First-principles data

## LaCuOSe [No. 129], missing O atom (v(O))
r2SCAN with HSE06 band edges results
remark: further charges may be stable
emission width at 300 K (electron capture at charge +2): 0.39 eV

## Mg2GeS4 [No. 62], S antisite on the Ge site (S(Ge))
r2SCAN with HSE06 band edges results
emission width at 300 K (electron capture at charge +2): 0.58 eV

## CaIn2P2 [No. 194], substitutional O impurity at the P site (O(P))
r2SCAN with HSE06 band edges results
emission width at 300 K (hole capture at charge -2): 0.30 eV

## rhombohedral LiNbO3 [No. 161], substitutional La impurity at the Li site (La(Li))
r2SCAN with HSE06 band edges results
remark: further charges may be stable
emission width at 300 K (electron capture at charge +3): 0.66 eV

## alpha-As2Se3, substitutional Br impurity at the Se site (Br(Se)), Wyckoff 4e, x = 0.13, y = 0.62, z = 0.6
r2SCAN+rVV10 with HSE06 band edges results
emission width at 300 K (hole capture at charge 0): 0.35 eV

## HgZnTe2 [No. 115], interstitial Te (Te(i))
r2SCAN+rVV10 with HSE06 band edges results
emission width at 300 K (electron capture at charge +1): 0.23 eV

## SrZrF6 [No. 67], substitutional Cr impurity at the Zr site (Cr(Zr))
r2SCAN with HSE06 band edges results
emission width at 300 K (electron capture at charge 0): 0.92 eV

## CdSiAsP [No. 24], substitutional O impurity at the P site (O(P))
r2SCAN with HSE06 band edges results
remark: further charges may be stable
emission width at 300 K (hole capture at charge -1): 0.46 eV

## ZnIn2Te3Se [No. 1], substitutional N impurity at the Te site (N(Te)), Wyck. 1a, frac. coords. 0.39 0.36 0.73
r2SCAN+rVV10 with HSE06 band edges results
remark: further charges may be stable
emission width at 300 K (electron capture at charge 0): 0.28 eV

## MgZnSe2 [No. 115], substitutional Li impurity at the Zn site (Li(Zn))
r2SCAN+rVV10 with HSE06 band edges results
remark: further charges may be stable
emission width at 300 K (electron capture at charge 0): 0.42 eV

## fluorite CeO2, Cr interstitial (Cr(i))
hybrid DFT (HSE06) results
emission width at 300 K (electron capture at charge +4): 0.63 eV

## SrCa2P2 [No. 164], missing P atom (v(P))
r2SCAN+rVV10 with HSE06 band edges results
remark: further charges may be stable
emission width at 300 K (electron capture at charge +2): 0.32 eV

## B-Ta2O5, substitutional Mo impurity at the Ta site (Mo(Ta))
hybrid DFT (HSE06) results
emission width at 300 K (hole capture at charge 0): 0.72 eV

## Ba2BN2F [No. 62], N antisite on the F site (N(F))
r2SCAN with HSE06 band edges results
emission width at 300 K (hole capture at charge -2): 0.50 eV

## yttrium gallium garnet (Y3Ga5O12), missing Ga atom (v(Ga)), 24d: 0.38, 0, 0.25
r2SCAN with HSE06 band edges results
emission width at 300 K (electron capture at charge -2): 0.67 eV

## monoclinic ZrO2, substitutional Sb impurity at the Zr site (Sb(Zr))
r2SCAN with HSE06 band edges results
emission width at 300 K (hole capture at charge -1): 0.63 eV